According to PBE, Zn7Se2Te5 (No. 160) has a conduction-band effective mass of 0.08 mₑ.

At the PBEsol level, MgB2H8 (No. 102) (under biaxial strain of +1% in the (100) plane) shows a conduction-band effective mass of 0.62 mₑ.

At the LDA level, Tl2LiSbI6 (Fm-3m) shows a conduction-band effective mass of 0.35 mₑ.

At the PBE level, BaSrZr2O6 (P4/mmm) shows a conduction-band effective mass of 0.48 mₑ.

According to GLLB-SC, ZnSiN2 (zinc silicon nitride) (No. 166) (+5.4% shear deformation between [0001] and [11-20]) has a conduction-band effective mass of 0.40 mₑ.

At the r2SCAN level, In2AlP2As (No. 156) shows a conduction-band effective mass of 0.10 mₑ.

At the MS2 level, SnGeSi2O8 (No. 5) shows a conduction-band effective mass of 0.59 mₑ.

According to LDA+SOC, LaScTe3 (No. 156) has a conduction-band effective mass of 1.77 mₑ.

According to PBE+D3(BJ), AsSbSe2Te (No. 160) (remark: doubtful: the gap is so narrow that the bands may be inverted) has a conduction-band effective mass of 0.19 mₑ.

At the PBE+D3 level, MgCdZn2O4 (No. 6) (under uniaxial strain of +2% in the [001] direction) shows a conduction-band effective mass of 0.17 mₑ.

According to PBEsol, a freestanding sheet of In6Se5S has a conduction-band effective mass of 0.19 mₑ.

At the GLLB-SC level, NaLiSe (F-43m) (-1.5% biaxial strain in the (001) plane) shows a conduction-band effective mass of 0.31 mₑ.

At the PBE level, Sc2InAlO6 (No. 146) shows a conduction-band effective mass of 0.51 mₑ.

According to LDA (VWN), ZnSnO2 (I4mm) has a conduction-band effective mass of 0.25 mₑ.

At the r2SCAN level, CdMnS2 (No. 8) (under uniaxial strain of +2.4% in the [100] direction) shows a conduction-band effective mass of 0.22 mₑ.

At the PBEsol+D3 level, Mg2Zn3O5 (No. 160) (-3% [0001] uniaxial strain, lateral dimensions fixed) shows a conduction-band effective mass of 0.23 mₑ.

According to optB88-vdW, Al5InP6 (P31m) (remark: doubtful) has a conduction-band effective mass of 0.33 mₑ.

According to PBE+D3(BJ), SnSiO4 (No. 47) (under an applied pressure of 5 GPa) has a conduction-band effective mass of 0.25 mₑ.

According to r2SCAN, BaPbSn2O6 (No. 123) (keeping the BaPbTi2O6 lattice) has a conduction-band effective mass of 0.30 mₑ.

At the rVV10 level, CrMo3O12 (No. 6) (remark: doubtful: the k-points may have missed a band edge, or a crossing of bands) shows a conduction-band effective mass of 1.53 mₑ.

At the GLLB-SC level, Pb2HfTiO6 (No. 160) (under biaxial strain of +0.5% in the (11-20) plane) shows a conduction-band effective mass of 1.40 mₑ.

According to LDA, HAlO2 (No. 36) (under biaxial strain of +1.6% in the (010) plane) has a conduction-band effective mass of 0.42 mₑ.

At the PBE+D3(BJ) level, WSTe (No. 160) (under an applied pressure of 1 GPa) shows a conduction-band effective mass of 0.42 mₑ.

At the LDA level, Y3Al5N8 (Cmm2) shows a conduction-band effective mass of 0.41 mₑ.